Formula & Space group & Theory & Result \\
\hline
Fe2 O24 P6 Te1 Ti3 & P1, No. 1 & r²SCAN+U & P–O nearest-neighbor distance 1.50 Å; Ti–O nearest-neighbor distance 1.89 Å; Fe–O nearest-neighbor distance 2.08 Å; O–Te nearest-neighbor distance 2.09 Å \\
C4H5O3F3 & P-1 & r²SCAN+rVV10 & H–O nearest-neighbor distance 0.98 Å; C–H nearest-neighbor distance 1.09 Å; C–O nearest-neighbor distance 1.22 Å; C–F nearest-neighbor distance 1.34 Å \\
C10H11F3O2S & P21, No. 4 & r²SCAN+rVV10 & H–O nearest-neighbor distance 0.98 Å; C–H nearest-neighbor distance 1.08 Å; C–F nearest-neighbor distance 1.34 Å; shortest C–C bond length 1.39 Å; O–S nearest-neighbor distance 1.51 Å \\
Pd4 Pt4 Te1 & I4/mmm, No. 139 & r²SCAN & shortest Pt–Pt bond length 2.78 Å; shortest Pd–Pd bond length 2.80 Å; Pd–Te nearest-neighbor distance 2.82 Å \\
Ba6 Ir1 Sr1 & C2/c, No. 15 & r²SCAN & Ba–Ir nearest-neighbor distance 3.04 Å; Ba–Sr nearest-neighbor distance 4.52 Å \\
LaZn2Al2 & I4/mmm & r²SCAN & Zn–Al nearest-neighbor distance 2.57 Å; La–Al nearest-neighbor distance 3.33 Å \\
Cu2 Ga4 Mg1 & C2/m, No. 12 & r²SCAN & shortest Cu–Cu bond length 2.49 Å; Cu–Ga nearest-neighbor distance 2.54 Å; Mg–Ga nearest-neighbor distance 2.89 Å \\
Na2 Pb1 Pu1 S4 & P2/m, No. 10 & r²SCAN & Pu–S nearest-neighbor distance 2.67 Å; Na–S nearest-neighbor distance 2.87 Å; Pb–S nearest-neighbor distance 2.93 Å \\
B1 Mg1 Pd1 Rh2 & P4/mmm, No. 123 & r²SCAN & Rh–B nearest-neighbor distance 2.04 Å; Pd–B nearest-neighbor distance 2.06 Å; Mg–Pd nearest-neighbor distance 2.89 Å \\
Cs2 Gd6 N2 Te7 & C2/m, No. 12 & r²SCAN+rVV10 & Gd–N nearest-neighbor distance 2.17 Å; Gd–Te nearest-neighbor distance 3.06 Å; Cs–Te nearest-neighbor distance 3.82 Å \\
At1 Au1 K2 & P21/m, No. 11 & r²SCAN+rVV10 & shortest Au–Au bond length 2.94 Å; K–Au nearest-neighbor distance 3.37 Å; K–At nearest-neighbor distance 3.47 Å \\
At1 Ba2 H3 & P-3m1, No. 164 & r²SCAN & Ba–H nearest-neighbor distance 2.64 Å; shortest H–H bond length 2.86 Å; Ba–At nearest-neighbor distance 3.73 Å \\